Computed values

According to rev-vdW-DF2, orthorhombic Ta3B4 (space group Immm) has a DOS within ~0.4 eV of E_F of 0.275 states/eV per atom. According to MS-B86bl, tetragonal ScRhGaAl4 (space group P4/mmm) has a DOS within ~0.4 eV of E_F of 0.284 states/eV per atom. At the r2SCAN+rVV10 level, Sn substituting for Cu in Pt7Cu (space group Fm-3m) (25% Sn) (remark: doubtful) shows a DOS within ~0.4 eV of E_F of 1.044 states/eV per atom. According to vdW-DF-cx, neutral N at an interstitial site (N_i) in monoclinic Y6Sb5Se (space group C2/m) (36-atom simulation cell) has a DOS within ~0.4 eV of E_F of 0.211 states/eV per atom. At the vdW-DF2 level, orthorhombic Zr4VC2N3 (space group Imm2) shows a DOS within ~0.4 eV of E_F of 0.428 states/eV per atom. At the HSE06 level, a neutral vacancy on the Zr sublattice (V_Zr) (site 2 of 4) in monoclinic Hf4Zr4CN7 (space group Cm) (48-atom simulation cell) shows a DOS within ~0.4 eV of E_F of 0.215 states/eV per atom. According to PBEsol, an As atom occupying a Te lattice site (As_Te) in tetragonal Pd7SnP2Te2 (space group I4/mmm) (1 in every 4 substituted) (remark: doubtful: the average over energy may be far from the value at the Fermi level itself, and can even change the other way) has a DOS within ~0.4 eV of E_F of 0.369 states/eV per atom. At the WC level, cubic PuPt2 (space group Fd-3m) shows a DOS within ~0.4 eV of E_F of 2.228 states/eV per atom, a spin polarisation near the Fermi level of 79.48 % and a maximum local spin moment of 4.916 μ_B. According to r2SCAN+SOC, a Sn atom occupying an Al lattice site (Sn_Al) (11-fold site) in δ-Al3Ni2 (1 in every 18 substituted) has a DOS within ~0.4 eV of E_F of 0.253 states/eV per atom. According to LDA (VWN), L12 AuCu3 has a DOS within ~0.4 eV of E_F of 0.293 states/eV per atom. According to HSE06, tetragonal Ni10Ag2ZnSb3 (space group P4mm) (intermediate pair configuration) has a DOS within ~0.4 eV of E_F of 0.402 states/eV per atom. At the r2SCAN level, orthorhombic Rh3Al2Pt22 (space group Fmm2) (intermediate pair configuration) shows a DOS within ~0.4 eV of E_F of 1.102 states/eV per atom and a pair interaction energy (negative = attractive) of 0.038 eV. At the LDA level, a Cr atom occupying an Au lattice site (Cr_Au) in beta-Ti3Au (space group Pm-3n) (1 in every 8 substituted) shows a DOS within ~0.4 eV of E_F of 1.268 states/eV per atom. According to LDA, cubic TaCoNiAl (space group F-43m) has a DOS within ~0.4 eV of E_F of 0.879 states/eV per atom. According to TASK, a Cd atom occupying an In lattice site (Cd_In) (next to 3 Ag and 9 In) in trigonal Ag3In4Sn (space group P3m1) (1 in every 16 substituted) (remark: doubtful) has a DOS within ~0.4 eV of E_F of 0.323 states/eV per atom. According to r2SCAN+D3(BJ), Ag6Cu3Al5Sn (space group Fmm2) has a DOS within ~0.4 eV of E_F of 0.345 states/eV per atom and a formation energy referenced to the I4/mmm phases of Ag2CuSn2 and Ag2CuAl2 of 39.84 meV per atom.